First-principles data

r²SCAN+U with the gap of HSE06, with independent particles gives Sr2MnSbO6 in I4/m, no. 87 an Im(ñ) of the film at 365 nm of 0.41 and a film refractive index at 365 nm of 1.98.

r²SCAN+rVV10 gives MgHg2CdS4 in I-42m an incompressibility of 62 GPa.

HSE06 gives Cs2LiNbSe4 in Fddd, no. 70 a calculated E_gap of 2.69 eV.

r²SCAN+rVV10 gives SbSe2 in P-3m1, no. 164 an E_f of -0.18 eV per atom.

DD-r²SCANH with spin-orbit coupling predicts that K2AgP in Cmcm has a calculated E_gap of 2.26 eV.

HSE06 with spin-orbit coupling where it matters, averaged at 300 K, over all directions predicts that ordered Mg0.25Zn0.75O in Cm, no. 8 has a HSE06 mean hole effective mass mh* of 2.14 m_e.

r2SCAN gives ZnGa2GeN4 in Pmn21, no. 31 a hydrostatic piezoelectric charge coefficient of 0.3 pC/N, a minimum principal piezoelectric strain coefficient for a field along the polar axis of -1.4 pC/N, a maximum shear piezoelectric coefficient of 3.7 pC/N and a maximum thickness-shear electromechanical coupling coefficient k² of 1.9 %.

r2SCAN predicts that TaNiP2 in Pnma has an incompressibility of 194 GPa.

r²SCAN+U+rVV10 predicts that the Sc2Ti2O7 (221) surface in C2/c, no. 15 has an E_surf of 1.13 J/m^2.

r2SCAN predicts that Hägg carbide (Fe5C2) has an E_f of 0.17 eV per atom.

r2SCAN predicts that Ti5Mo3 in Pmm2, no. 25 has an E_f of -0.04 eV per atom.

r²SCAN+rVV10 predicts that Sc2Se3 in Fddd, no. 70 has a r2SCAN-BTE phonon thermal conductivity at 300 K, maximised over all directions of 4.79 W/(m·K).